DFT results

Task: estimate the PBEsol+DMFT result for a neutral missing Co atom in tetragonal CoMg4 (I4/m, tetragonal) (60-atom supercell).
Answer: largest lasting moment of a d shell in the paramagnet 0.332 μB and largest instantaneous moment of a d shell 1.307 μB

Task: estimate the LDA result for Ti substituting for Cu in L10 CuAu (1 out of 16) (remark: doubtful: it includes the strain energy of another functional's geometry).
Answer: substitution energy -1.1 eV

Q: What does LAK give for the (001) surface of Na2TiO3 (C2/c) (5.0 Å film) (remark: doubtful: it includes the strain energy of another functional's geometry)?
A: The surface energy is 1.0 J/m².

Task: estimate the optB88-vdW result for monoclinic Zn2Au3AgMg2Sr2 (C2, monoclinic) (remark: doubtful: it includes the strain energy of another functional's geometry).
Answer: energy of mixing from SrMgAg2Zn and SrMgAu2Zn in the Imm2 structure -10.9 meV/atom

Task: estimate the r2SCAN+rVV10 result for Ni substituting for vanadium in tetragonal scheelite VBiO4 (I41/a, tetragonal) (1 out of 4).
Answer: substitution energy 9.1 eV

Q: What does LDA give for monoclinic AlGaTe3 (Cc, monoclinic)?
A: The theoretical smallest direct gap is 0.978 eV.

Task: estimate the PBEsol result for Si substituting for Ge (4-fold site) in tetragonal IrBaGe3 (I4mm, tetragonal) (1 out of 15).
Answer: substitution energy -0.1 eV

Q: What does PET-MAD-S 1.6 (machine-learned potential) give for orthorhombic BiLi9Sb2 (Immm, orthorhombic)?
A: The formation energy is -0.7 eV per atom.

Task: estimate the AM05 result for Zr substituting for Ba in Ba2CuO3 (Immm) (1 in 10) (remark: doubtful: it includes the strain energy of another functional's geometry).
Answer: substitution energy -1.7 eV

Task: estimate the HISS result for a neutral In self-interstitial in tetragonal InCa5 (P4/mmm, tetragonal) (24-atom supercell).
Answer: density of states within about 0.4 eV of the Fermi level 0.670 states/eV per atom

Task: estimate the AM05 result for the (110) surface of CaCuO2 (Cmmm) (8.1 Å film).
Answer: theoretical band gap 0.0 eV
When bulk CaCuO2 (P4/mmm) is measured, the band gap is 1.5 eV.

Task: estimate the HSE06+D3(BJ) result for a neutral missing S atom (site 3 of 4) in hexagonal WNb2TaS8 (P-6m2, hexagonal) (48-atom cell, chemical potentials of the pure elements) (remark: doubtful: it includes the strain energy of another functional's geometry).
Answer: formation energy 2.7 eV